Simulation summary

AlN (space group P63mc, no. 186), ordered alloy formed by replacing 1 out of every 8 Al atoms with Zn, wurtzite, charge-neutral Al7ZnN8 supercell, space group P3m1, uniaxial tension along [0001], other stress components relaxed
functional: DFT (r2SCAN)
length of the most stretched Al–N bond at 0% tensile strain: 1.912 Å
length of the most stretched Al–N bond at 1% tensile strain: 1.922 Å
length of the most stretched Al–N bond at 2.5% tensile strain: 1.940 Å
length of the most stretched Al–N bond at 5% tensile strain: 1.977 Å
length of the most stretched Al–N bond at 7.5% tensile strain: 2.023 Å
length of the most stretched Al–N bond at 10% tensile strain: 2.082 Å